{"formula": "WMo2VS8", "sg": "Imm2", "case": "neutral S vacancy (site 2 of 4), 24-atom cell, from the pure elements", "xc": "SevenNet-0 (machine-learned potential)", "remark": "doubtful: it includes the strain energy of another functional's geometry", "formation enthalpy [eV]": 2.2}
{"formula": "Mo2 Re1 Se8 W1", "sg": "Pmm2", "case": "neutral Se monovacancy (V_Se) (next to 1 Mo and 2 W), 24-atom cell, chemical potentials of the pure elements", "xc": "PET-MAD-S 1.6 (machine-learned potential)", "remark": "doubtful: it includes the strain energy of another functional's geometry", "formation enthalpy [eV]": 2.9}